DFT results

We ran hybrid DFT (HSE06) on L12 NbIr3 (+3% uniaxial strain along [111]) and found that its lowest optical-branch frequency at the BZ center (negative for an imaginary mode) is 114.6 1/cm.
We ran DFT (r2SCAN) on A15 V3Sn (Pm-3n) (-0.5% biaxial strain in the (001) plane) and found that its lowest optical-branch frequency at the BZ center (negative for an imaginary mode) is 94.05 1/cm.
When Rb2TlSbO4 (Imm2) (on the lattice of Rb2TlPO4) is calculated with r²SCAN+D3(BJ)-ATM, the lowest optical-branch frequency at the BZ center (negative for an imaginary mode) is 25.11 1/cm, the ε∞ (isotropic average) is 3.732 and the n∞ (orientational average) is 1.932.
We ran DFT (PBEsol) on Rb2LiLuF6 (rubidium lithium lutetium fluoride) (Fm-3m) and found that its lowest optical-branch frequency at the BZ center (negative for an imaginary mode) is 75.20 1/cm, its ε∞ (isotropic average) is 2.292, its n∞ (orientational average) is 1.514 and its extraordinary minus ordinary refractive index is 0.000.